Crystal; Symmetry; System; Theory; Remark; Result
Ta-Nb-Co compound TaNbCo4; P-6m2; -; PET-OMat-S (machine-learned potential); without LO-TO splitting; top optical phonon 357 cm-1
niobium molybdenum nitride NbMoN2; P-6m2; (0001) plane strained biaxially by +1%; DFT (PBEsol); -; "density of states within about 0.2 eV of the Fermi level 0.440 states/eV per atom; mean Fermi velocity 4.036 10⁵ m/s; energy relative to the unstrained cell 4.342 meV/atom; mean in-plane stress, positive in tension 6.898 GPa"
Re-Fe-Cu compound Re2FeCu; Pmm2; -; vdW-DF-cx; -; "density of states within about 0.2 eV of the Fermi level 0.776 states/eV per atom; mean Fermi velocity 3.649 10⁵ m/s; spin polarisation near the Fermi level -5.97 %; largest spin moment on one atom 1.644 μB"
Ni-Co-Sn compound Ni2CoSn; Fm-3m; -; PET-OMat-S (machine-learned potential); -; energy of formation 0.01 eV/atom